At the r2SCAN level, a Ga atom (with a share of the trapped electrons; neighbours O at 1.84, 1.91 and 1.91 Å; nearest metal In at 2.67 Å; 1.42 Å from the defect) at an O vacancy (charge 0; the missing O was bonded to 1 In, 1 Ga and 1 Zn; nearest metals In at 1.4 Å, Ga at 1.4 Å, Zn at 2.6 Å, Zn at 3.4 Å and Zn at 3.5 Å) in low-density a-InGaZnO4 (ρ = 5.24 g/cm³) (remark: such values missed their lab check; a learned potential made the glass) shows a quadrupole coupling C_Q of ⁷¹Ga of -17.0 MHz and a field-gradient asymmetry η of 0.66.